Compound  Symmetry  Case  Theory  Shortest distance from Si to the nearest Si [Å]  Shortest distance from Si to the nearest Sc [Å]  Shortest distance from Si to the nearest Al [Å]  Shortest distance from Sc to the nearest Sc [Å]  Shortest distance from Sc to the nearest Al [Å]  Shortest distance from Al to the nearest Al [Å]
Al3Sc  Pm-3m  random substitution of aluminum by silicon, defect-to-lattice-site ratio 5.8:100, corresponding to 8% of the aluminum positions  DFT-PBEsol  2.86  2.76  2.79  3.84  2.80  2.82